{"formula": "ordered InGa0.5Al0.5Se3", "sg": "P-6m2, No. 187", "xc": "PBE+D3", "cell volume per atom [Å3/atom]": 25.1}